Simulation summary

formula	symmetry	case	theory	surface energy [J/m²]
La2AgIn	Fm-3m, #225	(110) surface plane	PBE	0.72
ZrCd3	Pm-3m	(110) surface	PBE	1.22
KPt	Cmcm	(100) surface	PBE	0.31
ZrIr4Pt2Al3	P4/mmm, #123	(115) surface plane	r²SCAN	2.16
ScO	Fm-3m	(311) surface	PBE	1.05
SrCa2SnO	P4/mmm, #123	(101) surface plane	r²SCAN	0.88
K2Hf3Se6	C2/m, #12	(001) surface plane, alt. termination	PBE	0.42
Y2RhPt	Fm-3m	(211) surface	r²SCAN	1.30